Calculated properties

- a-SiO2 with an OH site density of 4.1 sites/nm², MoF6 adsorbed on a full inhibitor layer of bis(dimethylamino)dimethylsilane (bound by SiMe2(NMe2)2 + H* → SiC4H12N* + C2H7N; 2.1 per nm²), 1.45 nm² surface unit cell: transition-state theory on HSE06-D3(BJ)//r2SCAN+rVV10 (remark: not checked against measurements; its electronic state is in doubt; one patch of a glass that a learned potential made; the slab has a lower form; with estimated vibrations) Arrhenius activation energy Ea,des for desorption of the intact molecule, T = 400 °C 0.36 eV, lg(k_des/s⁻¹), molecular desorption, T = 250 °C 11.8, lg(k_des/s⁻¹), molecular desorption, T = 400 °C 12.6, lg(k_des/s⁻¹), molecular desorption, T = 550 °C 13.1
- freestanding ZrO2 membrane with (011) faces and 8 cation layers, derived from the polar oIII polymorph (Pca2_1), polarization along c, 2 OH⁻ adsorbed on the positive surface and 2 H⁺ on the negative surface per 38 Å² cell: one-shot HSE06 on r2SCAN+rVV10 orbitals and geometries (remark: not checked against measurements; sensitive to the arrangement of H; the k-mesh can miss a band edge) ionization energy at the positive polar face 6.55 eV, IP (P⁻ surface) 5.99 eV, EA (positive polar face) 1.63 eV, electron affinity χ of the negatively poled surface 1.07 eV, theoretical E_gap (counting any surface states) 4.92 eV
- OAc⁻ formation from Ge(OAc)2 by gas-phase DEA with loss of neutral Ge(OAc): r2SCAN-D4//ωB97X-D3(BJ) (remark: not checked against measurements) 0 K thermochemical limit for the reaction 0.98 eV
- free pair of neutral fluorine and chlorine atoms, lowest electronic state identified: scalar-relativistic r2SCAN E_HOMO at R = 1.4 Å -7.31 eV, E_HOMO at R = 1.5 Å -7.73 eV